Task: estimate the PBEsol result for tetragonal SrCaCu$_2$F$_8$ in I422, no. 97 (on the lattice of SrCaAg2F8).
Answer: net spin moment 0.17 Bohr magnetons per atom

Q: What does r2SCAN+D3(BJ) give for O in P42/mnm (at 8 GPa)?
A: The net spin moment is 1.00 Bohr magnetons per atom.

Q: What does rev-vdW-DF2 give for monoclinic CrMn$_2$I$_6$ in C2/m, no. 12 (+1% biaxial strain in the (001) plane, other dimensions held)?
A: The net spin moment is 1.55 Bohr magnetons per atom.

Q: What does OFR2 give for B2 NiMn (+1% biaxial strain in the (001) plane, other dimensions held)?
A: The net spin moment is 2.24 Bohr magnetons per atom.

Q: What does r²SCAN give for rhombohedral NiGeO$_3$ in R-3, no. 148 (R-3 order with 25% unlike pairs)?
A: The net spin moment is 0.40 Bohr magnetons per atom.

Q: What does r²SCAN give for tetragonal SrCrF$_4$ in I4/mcm, no. 140 (spins ferromagnetic)?
A: The net spin moment is 0.67 Bohr magnetons per atom.

Q: What does r²SCAN give for trigonal Cu$_2$CrGaO$_4$ in P-3m1, no. 164 (spins parallel)?
A: The net spin moment is 0.38 Bohr magnetons per atom.

Q: What does r²SCAN give for FeCo2Pd in P3m1?
A: The net spin moment is 1.77 Bohr magnetons per atom.

Task: estimate the r²SCAN result for hexagonal LaCo$_2$Ga in P6$_3$/mmc, no. 194 (on the lattice of LaPd2Ga).
Answer: net spin moment 0.70 Bohr magnetons per atom

Q: What does BLYP give for tetragonal Hf$_4$CrN$_4$ in I4/m, no. 87?
A: The net spin moment is 0.04 Bohr magnetons per atom.

Task: estimate the r²SCAN result for Ba3FeSn2O9 in P-3m1 (-1.6% uniaxial strain along [11-20]).
Answer: net spin moment 0.27 Bohr magnetons per atom

Task: estimate the TM result for Ca4RuO6 in R-3c.
Answer: net spin moment 0.18 Bohr magnetons per atom

Q: What does r²SCAN give for monoclinic Fe$_5$Ni$_7$ in C2/m, no. 12?
A: The net spin moment is 1.57 Bohr magnetons per atom.

Q: What does HSE06 give for trigonal PbMn$_2$S$_6$ in P-31m, no. 162 (remark: not the ground state)?
A: The net spin moment is 0.47 Bohr magnetons per atom.

Task: estimate the MVS result for LaCmBr3Cl3 in P-6 (-3% uniaxial strain along [11-20]).
Answer: net spin moment 0.88 Bohr magnetons per atom

Q: What does HSE06 give for tetragonal Y$_5$CoHg$_4$ in P4/mmm, no. 123?
A: The net spin moment is 0.07 Bohr magnetons per atom.

Task: estimate the PBE result for Zr2Mn3Ga in P63/mmc.
Answer: net spin moment 0.00 Bohr magnetons per atom

Q: What does LDA give for orthorhombic Fe$_3$C$_2$ in Cmcm, no. 63?
A: The net spin moment is 0.75 Bohr magnetons per atom.

Q: What does r²SCAN give for tetragonal TaW$_6$Co in P4/mmm, no. 123 (on the lattice of TaW6Mo)?
A: The net spin moment is 0.27 Bohr magnetons per atom.

Q: What does PBEsol give for Cs2KVBr6 in Fm-3m?
A: The net spin moment is 0.20 Bohr magnetons per atom.

Task: estimate the AM05 result for YMn3Al3GaO12 in R-3, #148 (120-degree spin ordering).
Answer: net spin moment 0.00 Bohr magnetons per atom

Q: What does PBEsol+SOC give for CsCl-type CoSi in Pm-3m (-0.5% uniaxial strain along [111])?
A: The net spin moment is 0.24 Bohr magnetons per atom.

Q: What does r²SCAN give for orthorhombic Mn$_3$Ga in Pmm2, no. 25?
A: The net spin moment is 2.71 Bohr magnetons per atom.
In experiments on Mn3Ga (tetragonal D0_22, I4/mmm), the saturation moment per atom is 0.25 μB (approximate value).

Q: What does r²SCAN give for HfFe2O in Cmmm (spins up-up-down)?
A: The net spin moment is 0.42 Bohr magnetons per atom.

Task: estimate the PBEsol result for tetragonal WRuNi$_2$Ge$_2$ in P4mm, no. 99.
Answer: net spin moment 0.09 Bohr magnetons per atom

Q: What does r²SCAN give for tetragonal TaNbMn$_2$Ni$_4$ in P4/mmm, no. 123 (+1% uniaxial strain along [001], other dimensions held)?
A: The net spin moment is 0.71 Bohr magnetons per atom.

Task: estimate the r²SCAN result for hcp Ni in P6$_3$/mmc, no. 194 (-1.5% uniaxial strain along [0001]).
Answer: net spin moment 0.70 Bohr magnetons per atom
Measurements on unstrained Ni (fcc, Fm-3m) find a saturation moment per atom of 0.6 μB.

Q: What does r²SCAN give for tetragonal Mn$_2$AlPt in P4/mmm, no. 123 (remark: not the ground state)?
A: The net spin moment is 1.84 Bohr magnetons per atom.

Task: estimate the PBEsol result for tetragonal Ti$_5$Co$_3$ in P4/mmm, no. 123 (at 3 GPa).
Answer: net spin moment 0.05 Bohr magnetons per atom

Q: What does r²SCAN give for tetragonal MnFe$_2$PtNi$_2$ in P4mm, no. 99 (+2% biaxial strain in the (001) plane) (remark: doubtful)?
A: The net spin moment is 0.00 Bohr magnetons per atom.

Q: What does r²SCAN give for K2NiF4-type Sr$_2$CrO$_4$ (spins 120° spiral)?
A: The net spin moment is 0.00 Bohr magnetons per atom.

Q: What does r2SCAN+rVV10 give for monoclinic Na$_3$Mn$_2$BiO$_6$ in C2/m, no. 12 (at 5 GPa)?
A: The net spin moment is 0.00 Bohr magnetons per atom.